Calculated properties

Formula & Symmetry & System & Functional & Remark & net spin moment [Bohr magnetons per atom] \\
\hline
PdNi2 & P-3m1 & - & DFT-PBEsol & doubtful & 0.6 \\
spinel LiV2O4 & - & started as Imma & DFT-PBE & - & 0.4 \\
BFN & P4/mmm & +1.6% biaxial strain in the (110) plane & DFT-PBE & - & 0.4 \\
half-Heusler ErNiSb & - & -2.25% biaxial strain in the (001) plane & DFT (LDA) & - & 0.9 \\
Cs2RbMnF7 & P4/mbm & - & DFT-r2SCAN & - & 0.3 \\
LiMgCr3O7 & P2_1/m & - & PBE+U & - & 0.6 \\
ZrCoSi & Pnma & - & DFT-PBE & - & 0.0 \\
FeCr3O7 & R-3 & - & DFT-r2SCAN & - & 0.2 \\